Computed values

[DFT-LDA] cubic LiAgO (space group No. 216): lowest optical phonon at the zone centre (negative if imaginary) = 95.71 cm⁻¹
[HSE06 hybrid DFT] monoclinic ordered In2S2Te0.5Se0.5 (space group No. 12) (remark: without LO-TO splitting): top optical phonon = 315 cm-1
[SevenNet-0 (machine-learned potential)] tetragonal YSbSe (space group No. 139): energy of formation = -1.3 eV/atom
[r²SCAN+rVV10] rhombohedral Sn3S2SeTe3 (space group No. 146): elastic constant C33 = 26.69 GPa, elastic constant C44 = 7.80 GPa, Poisson's ratio (Hill average) = 0.302
[PET-OMat-S (machine-learned potential)] tetragonal LaScCu2 (space group No. 123): lowest optical phonon at the zone centre (negative if imaginary) = 72.32 cm⁻¹
[DFT (PBEsol)] Cu3AuSn2 (space group P-3m1): volume = 16 Å³/atom
[HISS] Zr3Mg (space group Pmmm) (remark: without LO-TO splitting): top optical phonon = 241 cm-1
[r2SCAN meta-GGA] SnSi3O8 (space group Cmmm), on the lattice of GeSi3O8: mean distance to the nearest neighbour = 1.767 Å, mean distance from the Sn site to its 6 nearest neighbours = 1.954 Å
[PET-OMat-S (machine-learned potential)] rhombohedral Ca2CuPt3 (space group No. 166): elastic Debye temperature = 268.4 K
[HSE06 hybrid DFT] monoclinic InAsS (space group No. 11), ε = +2.4% along [100], all other strain components zero: computed band gap = 0.0 eV
[SevenNet-0 (machine-learned potential)] trigonal Pt2Zn2Ge (space group No. 164): bulk modulus = 134 GPa
[MS2] Ti6Ga2O (space group Fm-3m): volume = 15 Å³/atom
[r²SCAN+SOC] tetragonal ZrGa2Al3 (space group No. 115): energy of formation = -0.3 eV/atom
[HSE06 hybrid DFT] tetragonal Ba3In2O6 (space group No. 139), +2% uniaxial strain parallel to [110]: computed smallest direct gap = 2.705 eV
[DFT-LDA] YScV2O8 (space group I-4m2) (remark: doubtful: it includes the strain energy of another functional's geometry): energy of mixing from YVO4 and ScVO4 in the I41/amd structure = 15.93 meV/atom
[HSE12] trigonal Ge2Sn4Se5Te (space group No. 156), -1% isotropic strain within the (11-20) plane: computed smallest direct gap = 0.524 eV
[MACE-MPA-0 (machine-learned potential)] cubic Cs2OsZnC6N6 (space group No. 225): lowest optical phonon at the zone centre (negative if imaginary) = 21.52 cm⁻¹
[DFT (PBEsol)] orthorhombic SrSnO3 (strontium stannate) (space group No. 63), -1.6% uniaxial strain parallel to [100]: static permittivity = 13; vs observed: unstrained SrSnO3 (Pnma): static permittivity 12 (ceramic)
[r²SCANh] tetragonal ordered GaP0.25As0.5Sb0.25 (space group No. 82): computed band gap = 1.3 eV
[r2SCAN meta-GGA] tetragonal AgAuIn4 (space group No. 123), constrained to the NiAuIn4 lattice: mean distance to the nearest neighbour = 2.756 Å, mean distance from the Ag site to its 8 nearest neighbours = 2.755 Å
[r2SCAN meta-GGA] orthorhombic Be2Cd3SSe4 (space group No. 44): static permittivity = 9
[rVV10] In2Sb2SeSTe4 (space group Cm): volume = 31 Å³/atom
[r2SCAN meta-GGA] SrCuTeF (space group P4/nmm), -1.2% uniaxial strain along [100]: static permittivity = 12
[r²SCAN+D3(BJ)] trigonal Be3Zn3S5Se (space group No. 156) (remark: doubtful: it includes the strain energy of another functional's geometry): energy of formation = -1.0 eV/atom